First-principles data

At the r²SCAN+rVV10 level, the reaction O-H* + O-La(C5H5)2* → (O)2La(C5H5)* + CpH (later ligand exchange; following O-H* + LaCp3 → O-La(C5H5)2* + CpH; the grafted La is bonded to one O and two OH of the surface) on OH-functionalized amorphous SiO2 (4.1 groups/nm²) (1.45 nm² cell) (remark: this method missed its lab check on barriers; a higher saddle may lie on the way; one patch of a glass that a learned potential made) shows a barrier height ΔE‡ of 0.80 eV, a reverse energy barrier from the product state before desorption of 0.81 eV and an overall barrier Eb (biggest climb from any state to a downstream state, up to and including desorption) of 0.85 eV.